DFT results

* diamond cubic Si, substitutional Te dopant, in the q = +2 charge state: DFT-HSE06 Te–Si distance to the 4 nearest Si neighbors 2.60 Å, Te–Si bond-stretching force constant (4 nearest Si neighbours) 5.0 eV/Å²